| Compound | Symmetry | System | Method | Remark | Result | experimental value |
|---|---|---|---|---|---|---|
| K4Ag2AsBi | Amm2 | - | DFT-PBEsol | - | longest distance from Ag to its first shell of neighbours 3.191 Å | - |
| orthorhombic C2VW | Pmm2, No. 25 | - | MACE-MPA-0 (machine-learned potential) | - | bulk modulus 398 GPa | - |
| cubic AuCo4GaS8 | F-43m, No. 216 | - | PET-OMat-S (machine-learned potential) | - | volume 16.3 Å³ per atom | - |
| HfTi3Si8 | Amm2 | - | DFT-PBEsol | - | density of states within about 0.4 eV of the Fermi level 0.289 states/eV per atom | - |
| HfTiWSi6 | P2 | - | optB88-vdW | - | formation energy -0.31 eV per atom | - |
| hexagonal Cr2SbTe | P-6m2, No. 187 | +1.2% biaxial strain in the (0001) plane | DFT (r2SCAN) | - | magnetic moment 1.76 μB per atom | - |
| trigonal AlGaInP3 | P3m1, No. 156 | +3% biaxial strain in the (0001) plane | PET-OMat-S (machine-learned potential) | - | volume 23.7 Å³ per atom | - |
| cubic MnS2 | Pa-3, No. 205 | - | DFT (LDA) | doubtful: it includes the strain energy of another functional's geometry | formation energy -0.73 eV per atom | MnS2 (hauerite, Pa-3): formation enthalpy = -223.8 kJ/mol (298 K) |